Calculated properties

low-density a-InGaZnO4 (ρ = 5.53 g/cm³), O atom (bonded to 1 In and 2 Ga; 3.68 Å from the defect) at interstitial H (charge -1; as H on metal; nearest metals Zn at 1.7 Å, In at 1.9 Å, Zn at 2.9 Å, In at 2.9 Å and In at 3.4 Å) by r2SCAN (remark: not checked against measurements; a learned potential made the glass; usually not the lowest form at this charge; without the cell's charged background, about 0.2 eV higher per unit of positive charge; with the core hole its sign may differ) => initial-state O 1s binding-energy shift (relative to its element's mean in the defect-free film) 0.76 eV, initial-state O 1s binding-energy shift (relative to the same atom without the defect) 0.01 eV